DFT results

LAK on r2SCAN geometries run on In-Ga-O in the amorphous phase (In:Ga at. ratio 1:5), O atom (bonded to 3 Ga at 1.88 to 1.90 Å) (the higher in coupling of 2 such), quenched, defect-free, sample ID 7 (remark: such values missed their lab check; a learned potential made the glass) finished: quadrupole coupling C_Q of ¹⁷O = 6.18 MHz